First-principles data

vacant O site near the interface of SiO2 on the (001) surface of Si0.75Ge0.25 strained to Si, 0.9 Å into the Si0.75Ge0.25 from interface 1, total charge 0, reaction: Si-Si + HCl → Si-Cl + H-Si by r²SCAN (remark: one path at one site in one model; an end point may not be fully relaxed; more than one step, with one saddle converged; not checked against measurements) => E_TS relative to neutral site + HCl(g) 1.05 eV